PBEsol on HSE06 geometries run on polar orthorhombic hafnium(IV) oxide (space group Pca2₁), hafnium-site zirconium paired with hafnium-site yttrium (ZrHf–YHf), charge +1, spin 1, about C1 symmetry, nucleus: O with 3 Hf at 2.06 to 2.30 Å and 1 O at 2.31 Å, 2.81 Å from the atom with the most spin (remark: the electron may be partly the host's own) finished: Fermi contact hyperfine coupling a_iso of ¹⁷O = -13.3 MHz, ¹⁷O dipolar hyperfine coupling T (A∥ = a_iso + 2T) = -25.7 MHz, ¹⁷O NQCC = -5.07 MHz, N↑ − N↓ in the atom's Voronoi cell = 0.339 electrons